bcc V(110) deposited on thortveitite-type In₂Si₂O₇(110); r2SCAN+rVV10; shortest distance across 2.00 Å; interface dipole 0.885 eV
Pbca ZnAs(100) on Fd-3m La2Sn2O7(100); r2SCAN+rVV10; shortest distance across 1.80 Å
marcasite-type NiSb₂(010) deposited on monoclinic Al₂Ge₂O₇(111̄); r2SCAN+rVV10; shortest distance across 2.37 Å; interface dipole -0.387 eV
fcc Pt(111) deposited on triclinic In₄Sn₃O₁₂(001); r2SCAN+rVV10; shortest distance across 2.04 Å; interface dipole -0.0987 eV